DFT results

Crystal, Symmetry, Case, Functional, Remark, Result
Pt(001)/w-AlN(0001)/Pt(001) capacitor in short circuit, -, "idealized single-domain stack with sharp interfaces, film of 8 cation planes, its in-plane lattice imposed on cubic close-packed Pt", PBEsol on r2SCAN+rVV10 geometries, not checked against measurements, normal component of the electric field within the film (negative if directed against the polarisation) 0.8 MV/cm
aqueous [Zr(H2O)8]⁴⁺, -, "square antiprismatic, singlet", ωB97M-V/SMD//B3LYP-D4 with 12 explicit outer waters, -, avg. total IAO charge on outer H₂O 1.18 e
"clean, atomically smooth (110) surface of body-centered cubic tungsten", -, (1×1) surface cell, r2SCAN, not checked against measurements, proportion of electrons scattered into another band on reflection 0.04
amorphous Al2O3 with 7.2 OH per nm², -, "inhibitor layer of tris(dimethylamino)(methyl)silane (bound by SiMe(NMe2)3 + H* → SiC5H15N2* + C2H7N), 1.11 nm² cell, 0.9 molecules per nm²", r2SCAN+rVV10, one patch of a glass that a learned potential made; the slab has a lower form, slab E_HOMO (vacuum level = 0) -4.94 eV; E_CBM − E_vac of the slab -1.77 eV
Al3Ti, "I4/mmm, no. 139", "O_i center, O incorporated from H2O with loss of H2, at its preferred site coordinated to 3 Al and 2 Ti", r2SCAN, not checked against measurements, E_sol (no ZPE) 0.23 eV; solution energy E_sol including zero-point energy -0.01 eV
clean amorphous InGaZnO4 surface, -, "O atom (bonded to C; one of 5 alike) of intact adsorbed dicobalt hexacarbonyl tert-butylacetylene, adsorbed at a surface density of 0.86 × 10¹⁴ per cm²", r2SCAN ΔSCF on r2SCAN+rVV10 geometries, "its lab check passed, but had no case like this; one small patch, and a learned potential made the glass", initial-state component of the O 1s binding energy shift with respect to the substrate line 2.51 eV
*TaF5 + *AlH3 → *AlH3F + *TaF4 on Al-terminated Al3Ta(110), -, -, optB88-vdW//rev-vdW-DF2, the same calculation in rev-vdW-DF2 missed its lab check, Ea relative to separately adsorbed reactants 0.42 eV
baddeleyite-type HfO2, -, "As_O center, O site with Hf coordination number 4 and average bond distance 2.20 Å, supercell moment 1 μB for charge +4, 0 μB for charge +3", HISS, it has rearranged away from the named sites; one charge is never the lowest (negative U); an unsure charge correction; the host also self-traps holes; such values missed their lab check, PL band width W(0 K) for hole capture by the +3 state 0.49 eV
yttrium aluminum garnet (Al5O12Y3), -, B_O center, r2SCAN, the spin is unsure, no. of unpaired e⁻ (charge +5) 0.0; no. of unpaired e⁻ (charge +3) 0.0; no. of unpaired e⁻ (charge +2) 1; no. of unpaired e⁻ (charge +1) 0.0; no. of unpaired e⁻ (charge 0) 1; no. of unpaired e⁻ (charge -1) 2
Al3Ni, Pnma, interstitial Ni, PBEsol + transition-state theory with r2SCAN vibrations, the same calculation in r2SCAN missed its lab check on diffusion in compounds, "log10(D_defect,b / cm² s⁻¹) at 300 °C -9.2"
the gas-phase dissociative ionization e⁻ + TiCl2(OH) → TiCl(OH)⁺ + Cl + 2 e⁻, -, -, B2GP-PLYP-D3(BJ)//ωB97X-D3(BJ), not checked against measurements, 0 K thermochemical threshold energy 12.11 eV
α-AlF3(01-12) at the pentacoordinated surface site, -, "reaction Al(NH2)3* → Al vacancy + Al(NH2)3(g) at a top Al atom (originally bonded to 5 F), cell area 1.92 nm²", ωB97M-V//r2SCAN+rVV10, not checked against measurements; a state may be metastable, desorption energy of the volatile etch product 5.65 eV
F at the Σ5 (210)[001] symmetric tilt grain boundary in fcc Cu, -, "substituting on the most compressed Cu site, one solute atom per 0.86 nm²", r2SCAN, this method missed its lab check, E_seg vs. substitutional solute in bulk Cu (E_seg < 0: segregation favored) -0.29 eV
gas-phase dissociative electron attachment e⁻ + Zn(OMe)2 → Zn(OMe) + OCH3⁻, -, -, ωB97M-V//ωB97X-D3(BJ), not checked against measurements, 0 K thermochemical threshold energy 2.02 eV
otherwise saturated Cl/Si(001)-(2×1) surface, -, "reaction Br* + H* → HBr(g) (recombinative desorption) at the two atoms of one dimer (Si-Br and Si-H), simulation cell of area 2.36 nm²", HSE06-D3(BJ)//r2SCAN+rVV10, not checked against measurements, "energy of reaction including desorption of the gaseous product 3.11 eV; reaction energy (to the adsorbed products, before desorption) 2.39 eV; ΔE_des (gaseous product) 0.72 eV"
hafnon (HfO4Si), -, "Zn_Hf center, net charge -2 e", r2SCAN, "such values missed their lab check, which had only other elements; the frozen core may make Hf's shifts 10 to 20% too large", "ΔEB(Hf 4f) relative to the perfect crystal (initial state, mean of 4 atoms 3.5 Å from the defect centre) -0.76 eV"
polar orthorhombic (Pca21) ZrO2 with Y on 6.25% of the cation sites and compensating vacancies on 1.56% of the O sites, -, "clamped to the polar phase's (001) plane at -3% biaxial strain, in its own lowest orientation, one quasi-random Zr30Y2O63 cell", r2SCAN+rVV10, not checked against measurements, calculated electronic band gap (counting any defect levels) 3.79 eV
Re + Pt system (two neutral atoms in free space), -, for the lowest-energy unrestricted determinant found, scalar-relativistic r2SCAN, -, net number of unpaired electrons at 0.45 Å 1; net number of unpaired electrons at 0.5 Å 3; net number of unpaired electrons at 0.6 Å 3; net number of unpaired electrons at 0.7 Å 5; net number of unpaired electrons at 0.8 Å 5; net number of unpaired electrons at 0.9 Å 5
BN, F-43m, "Lomer edge dislocation, Burgers vector 1/2⟨110⟩, line along ⟨110⟩, glide plane (001), lowest core structure found, dipole array with cores 11 Å apart", r2SCAN, not checked against measurements; the crystal between the cell's cores is strongly sheared, "E/L (core + elastic), B/N core average 3.606 eV/Å; elastic energy prefactor Kb²/(4π) of the dislocation line 1.559 eV/Å; excess volume per unit length, mean of the B and N cores 2.8 Å³/Å"
amorphous Ga2O3, -, "O atom (neighbours Ga at 1.87 Å (which has 4 O), Ga at 1.88 Å (5 O), Ga at 1.92 Å (3 O); 2.99 Å from the defect) at an O vacancy (charge +1; the missing O was bonded to 3 Ga; nearest metals Ga at 1.7 Å, Ga at 2.0 Å, Ga at 2.3 Å, Ga at 3.1 Å and Ga at 3.2 Å)", HSE06 on r2SCAN geometries, not checked against measurements; a learned potential made the glass; this form is never the stable one in HSE06, A_iso(¹⁷O) -59.9 MHz; ¹⁷O hyperfine principal value (smallest in magnitude) -47.8 MHz; principal ¹⁷O HFCC (middle in magnitude) -47.9 MHz; ¹⁷O hyperfine coupling Azz (largest-magnitude principal value) -83.9 MHz
cubic AlAs, -, Ru_i center, r2SCAN, -, "nearest-neighbour Ru–Al distance, charge state +2 2.56 Å; nearest-neighbour Ru–Al distance, charge state +1 2.52 Å; nearest-neighbour Ru–Al distance, charge state 0 2.50 Å"
zinc-blende AsGa, "F-43m, no. 216", "Cr_Ga center, spin state with total moment 2 μB for defect charge +1 and 3 μB for defect charge 0", HSE06 + one-dimensional multiphonon theory, "may be a broken-symmetry spin state; such values missed their lab check badly, and real capture can be far faster", "hole capture cross-section σp at 300 K via direct multiphonon emission, defect charge q = 0 before capture 9.1e-15 cm²; hole capture cross-section σp at 150 K via direct multiphonon emission, defect charge q = 0 before capture 1.3e-14 cm²; hole capture cross-section σp at 450 K via direct multiphonon emission, defect charge q = 0 before capture 7e-15 cm²; hole capture coefficient Cp at 300 K by direct multiphonon capture, initial charge state 0 1.4e-07 cm³/s; activation energy of the hole capture cross section near 300 K for charge state 0 -0.02 eV"
wurtzite AlN with 4.17% Mg and 4.17% Hf on the cation sublattice, -, "unstressed, disorder represented by a single Al44Mg2Hf2N48 quasirandom cell", r2SCAN, -, piezoelectrically stiffened longitudinal sound velocity along the c axis 10.08 km/s
perovskite-phase SrTiO3 with 1 indium and 1 niobium co-substituted for titanium in every 4 formula units, -, "lowest-energy configuration found, zero stress, space group P1, pseudocubic axes with a ≤ b ≤ c", PBEsol on r2SCAN+rVV10 geometries, this method missed its lab check, ion-clamped dielectric constant in the a direction 5.27; optical dielectric constant along the b axis 5.28; high-frequency dielectric constant along c 5.33